A Li-for-In substitution (LiIn) in ordered In0.25Al0.75As (space group P-43m, No. 215) (an ordered alloy, with the pure elements as reservoirs) was studied in HSE06 (remark: not converged with the cell's size; not checked against measurements), where its formation energy in the -1 charge state with the Fermi level at the valence band maximum equals 2.31 eV.
Within r2SCAN with HSE06 band edges, Re on In's site in InAl7N8 (space group Cm) (an ordered alloy, with chemical potentials relative to the elements of -0.07 eV for Re and 0 eV for In) (remark: an unsure finite-size correction; not checked against measurements) is found to have a formation energy in the +4 charge state with the Fermi level at the valence band maximum of -3.15 eV and a formation energy in the +3 charge state with the Fermi level at the valence band maximum of -2.94 eV.